α-quartz SiO2 [P3221], As on Si's site next to interstitial H, charge -1, spin 1/2, about C1 symmetry, nucleus: O with 1 Si at 1.58 Å and 1 As at 1.98 Å, 1.98 Å from the atom with the most spin by DD-PBE0 on HSE06 geometries (remark: this charge is never the stable one) -> isotropic ¹⁷O hyperfine coupling a -57.7 MHz, axial ¹⁷O hyperfine coupling b (A∥ = a + 2b) -7.86 MHz, quadrupole coupling eQVzz/h of ¹⁷O 3.72 MHz, net spin on the atom (in its Voronoi cell) 0.055 electrons
monoclinic HfO₂, P_O defect, charge +2, spin 1/2, on the O site with 3 Hf at a mean 2.08 Å, about C1 symmetry, nucleus: O with 1 P at 1.69 Å and 3 Hf at 2.20 to 2.26 Å, 1.69 Å from the atom with the most spin by PBEsol on HSE06 geometries (remark: this charge is never the stable one) -> isotropic ¹⁷O hyperfine coupling a -12.5 MHz, axial ¹⁷O hyperfine coupling b (A∥ = a + 2b) -10.4 MHz, quadrupole coupling eQVzz/h of ¹⁷O -4.39 MHz, net spin on the atom (in its Voronoi cell) 0.066 electrons